DFT results

* ordered W₀.₆Mo₀.₄(001) surface (C2/m), 5.0 Å film: PET-OMat-S (machine-learned potential) surface energy γ 3.18 J/m^2